| Compound | Symmetry | Case | Method | Remark | Formation energy [eV atom⁻¹] | measured |
|---|---|---|---|---|---|---|
| cubic perovskite CsCdF3 | Pm-3m, cubic | - | SevenNet-0 (machine-learned potential) | - | -2.44 | - |
| tetragonal WCoSi4 (tungsten cobalt silicide) | P4/mmm, tetragonal | - | SevenNet-0 (machine-learned potential) | - | -0.35 | - |
| trigonal SnSi3C2Ge2 | P3m1, trigonal | - | r²SCAN+rVV10 | doubtful: it includes the strain energy of another functional's geometry | 0.22 | - |
| orthorhombic CSi9 | Imm2, orthorhombic | - | PBEsol | - | 0.10 | - |
| hexagonal ScFe6Ge6 (scandium iron germanide) | P6/mmm, hexagonal | moments aligned ferromagnetically | r2SCAN | - | -0.21 | - |
| cubic Mn3Ge (manganese germanide) | Pm-3m, cubic | - | RPBE | - | -0.03 | - |
| tetragonal GeSnO4 | P-4m2, tetragonal | - | PBE | - | -1.23 | - |
| orthorhombic HfZr2NbO8 (hafnium zirconium niobium oxide) | C222, orthorhombic | - | SevenNet-0 (machine-learned potential) | - | -3.16 | - |
| cubic PdSi (palladium silicide) | P2_13, cubic | - | PBE | - | -0.37 | PdSi (Pnma): formation enthalpy = -54 kJ/mol |
| hexagonal Ti-Ni-Tl compound TiNiTl | P-62m, hexagonal | - | optB86b-vdW | doubtful: it includes the strain energy of another functional's geometry | -0.05 | - |
| hexagonal Sr3AlN3 (strontium aluminum nitride) | P6_3/m, hexagonal | - | PBEsol | - | -0.91 | - |
| tetragonal Pb2BiTaO6 (lead bismuth tantalum oxide) | I4/m, tetragonal | - | PBE | - | -1.72 | - |
| tetragonal In3PSb2 | I-4m2, tetragonal | - | PBE | - | -0.12 | - |
| Sn3Ge3Si2 | P3m1 | - | PBEsol | - | 0.13 | - |
| trigonal Co-Pt-Ni compound CoPtNi | P3m1, trigonal | - | r²SCAN+rVV10 | doubtful: it includes the strain energy of another functional's geometry | -0.01 | - |
| TiGe3O8 | Pmmm | - | PBEsol | doubtful: it includes the strain energy of another functional's geometry | -2.05 | - |
| trigonal In2CS | P3m1, trigonal | - | LDA | - | 0.22 | - |
| monoclinic In4GeO8 | C2/m, monoclinic | - | PBE | doubtful: it includes the strain energy of another functional's geometry | -1.46 | - |
| monoclinic Co-Ni-Au-Sn compound CoNiAu2Sn4 | C2/m, monoclinic | - | WC | - | -0.13 | - |
| ZnMnAs | P4/nmm | - | PBEsol | - | 0.13 | - |
| Ta3As5 | P4/mmm | - | PET-OMAD-S (machine-learned potential) | - | -0.06 | - |
| cubic SnHf5N8 (tin hafnium nitride) | F-43m, cubic | - | vdW-DF-cx | doubtful: it includes the strain energy of another functional's geometry | -1.72 | - |
| orthorhombic CoNiSi2 (cobalt nickel silicide) | Pmc2_1, orthorhombic | - | PET-OMat-S (machine-learned potential) | - | -0.51 | - |
| orthorhombic SnGeO3 | Amm2, orthorhombic | - | LDA | - | -1.58 | - |
| rhombohedral TiRe3S4Te4 | R3m, rhombohedral | - | PBEsol | - | -0.55 | - |
| tetragonal WTeO6 | P4mm, tetragonal | - | PBE | - | -1.20 | - |
| orthorhombic Ir2PtNiSi4 (iridium platinum nickel silicide) | Amm2, orthorhombic | - | PBE | doubtful: it includes the strain energy of another functional's geometry | -0.53 | - |
| tetragonal Pb3Zr2O7 (lead zirconium oxide) | I4/mmm, tetragonal | - | PBE | - | -2.20 | - |
| cubic Gd3Pt4Ge4 (gadolinium platinum germanide) | I-43m, cubic | - | PBE+U | - | -0.78 | - |
| hexagonal ErMn6Si3P | P-6m2, hexagonal | - | PBE | - | -0.51 | - |
| cubic CrS2 (chromium sulfide) | Fd-3m, cubic | relaxed from Fd-3m | LDA | - | -0.73 | - |
| PbGeSiO6 | P2 | - | SCAN | - | -1.70 | - |